- transition state in the aqueous oxidation of the Ge-Ge bond of GeH(GeH3)2-GeH3 (a cluster model of germanium) by peracetic acid, 3 further explicit waters, etchant at 1 mol/L, one-step oxidation; at this point: 2 Ge-O bonds form, Ge-Ge breaks and O-O breaks: B3LYP-D4/C-PCM distance between the central Ge and the leaving Ge 2.591 angstrom, absolute value of the imaginary frequency 510 1/cm, Ge···O distance for the bond being formed 2.432 angstrom, entering group–reaction centre–leaving group angle 57 deg
- OH⁻-mediated Si–O bond scission in [SiF3–OB(OH)3]⁻ (borosilicate glass cluster model) in water, with 3 extra explicit water molecules and 1 M etchant, via an associative route: PBE0-D3(BJ)/SMD//B3LYP-D4 (remark: this method missed its lab check; the change with temperature is unreliable; continuum solvation is poor at so high a charge) decadic logarithm of the Eyring–Polanyi rate per bond in s⁻¹ at 80 °C with etchant at 1 mol dm⁻³ 3.7